First-principles data

Ca7Mn8Si17O48 (P1, no. 1), neutral V_{Si} defect; r2SCAN+U; change of the net moment by a vacancy -2 μB
Li4Ag11Al (I4/mmm, no. 139), neutral V_{Li} defect; DFT-r2SCAN; change of the net moment by a vacancy 0.00 μB
BiAlO4 (I41md), neutral O vacancy; DFT-r2SCAN; change of the net moment by a vacancy 0.00 μB
Ba2Ir3O8 (C2/m, no. 12), neutral V_{O} defect; DFT-r2SCAN; change of the net moment by a vacancy 0.00 μB